Within RPBE, AlAs (space group #216) (compressive loading in the [111] direction, uniaxial stress state) (remark: not checked against measurements; in r2SCAN an instability sets in before the peak) is found to have a compressive σ_ideal (Cauchy stress, first peak) of 20.7 GPa and a nominal compressive strain at the stress maximum of 22 %.
Within RPBE, WC (space group #187) (WC structure, under uniaxial compressive stress along [0001]) (remark: not checked against measurements) is found to have a compressive σ_ideal (Cauchy stress, first peak) of 219.7 GPa and a nominal compressive strain at the stress maximum of 18 %.
RuSi (space group Pm-3m) (in compression along [100], other stresses relaxed) was studied in r²SCAN (remark: not checked against measurements; in r2SCAN an instability sets in before the peak), where its compressive σ_ideal (Cauchy stress, first peak) equals 103.6 GPa, its nominal compressive strain at the stress maximum equals 16 % and its theoretical strength as a fraction of the modulus of elasticity E equals 0.215.